Computed values

When Mg2SiO4 (No. 227) (-3.6% biaxial strain in the (001) plane, other dimensions held) is calculated with MACE-MPA-0+D3(BJ) (machine-learned potential), the energy relative to the unstrained cell is 36.63 meV/atom and the mean in-plane stress, positive in tension is -18.95 GPa. When rock-salt SnTe (No. 225) (-0.75% uniaxial strain along [001]) is calculated with PBEsol, the energy relative to the unstrained cell is 0.781 meV/atom and the uniaxial stress, positive in tension is -1.094 GPa. We ran vdW-DF-cx on tetragonal SrC2 (I4/mmm) (+2.4% biaxial strain in the (110) plane, other dimensions held) and found that its energy relative to the unstrained cell is 10.22 meV/atom and its mean in-plane stress, positive in tension is 3.391 GPa. We ran vdW-DF-cx on Ti2HfS6 (No. 162) (-1.5% biaxial strain in the (0001) plane) and found that its energy relative to the unstrained cell is 5.189 meV/atom and its mean in-plane stress, positive in tension is -2.763 GPa. We ran r²SCAN on LaHS2 (No. 11) (-1% uniaxial strain along [100]) and found that its energy relative to the unstrained cell is 0.447 meV/atom and its uniaxial stress, positive in tension is -0.652 GPa. When beta-cristobalite SiO2 (I-42d) (-0.8% biaxial strain in the (001) plane) is calculated with non-SCC DFTB (tight binding), the energy relative to the unstrained cell is 0.217 meV/atom and the mean in-plane stress, positive in tension is -0.309 GPa. When ZnCd3SeTe3 (No. 160) (-1.5% biaxial strain in the (10-10) plane) is calculated with r2SCAN+D3(BJ)-ATM, the energy relative to the unstrained cell is 3.209 meV/atom and the mean in-plane stress, positive in tension is -1.093 GPa. We ran r2SCAN+D3(BJ) on rutile GeO2 (No. 136) (-2% uniaxial strain along [110]) and found that its energy relative to the unstrained cell is 5.725 meV/atom and its uniaxial stress, positive in tension is -10.18 GPa. When YGaF6 (Fm-3m) (+1% biaxial strain in the (001) plane) is calculated with PBEsol, the energy relative to the unstrained cell is 2.573 meV/atom and the mean in-plane stress, positive in tension is 2.415 GPa. When Zn2STe (P3m1) (+2.4% biaxial strain in the (11-20) plane) is calculated with Stillinger-Weber (force field), the energy relative to the unstrained cell is 11.99 meV/atom and the mean in-plane stress, positive in tension is 3.178 GPa. When NiO2 (No. 186) (-0.75% biaxial strain in the (0001) plane) is calculated with rVV10 (remark: doubtful: it relaxed to a cell whose proportions differ from the given one's by over 8%), the energy relative to the unstrained cell is 1.426 meV/atom and the mean in-plane stress, positive in tension is -3.058 GPa. We ran GAM on Zn2La2AsSbO2 (No. 99) (+1.6% biaxial strain in the (001) plane) and found that its energy relative to the unstrained cell is 3.344 meV/atom and its mean in-plane stress, positive in tension is 1.863 GPa. When orthorhombic BaSi2 (+0.5% uniaxial strain along [001]) is calculated with r²SCAN, the energy relative to the unstrained cell is 0.115 meV/atom and the uniaxial stress, positive in tension is 0.241 GPa. We ran Buckingham (force field) on TiO2-II (Pbcn) (-0.5% biaxial strain in the (001) plane) and found that its energy relative to the unstrained cell is 0.629 meV/atom and its mean in-plane stress, positive in tension is -2.050 GPa. We ran MACE-MPA-0+D3(BJ) (machine-learned potential) on Mg2ZnCdPt2O8 (Imm2) (+0.5% uniaxial strain along [010]) and found that its energy relative to the unstrained cell is 0.161 meV/atom and its uniaxial stress, positive in tension is 0.884 GPa. When 2H-SiC (P63mc) (+1% uniaxial strain along [11-20]) is calculated with PET-MAD-S 1.6 (machine-learned potential), the energy relative to the unstrained cell is 1.348 meV/atom and the uniaxial stress, positive in tension is 4.209 GPa.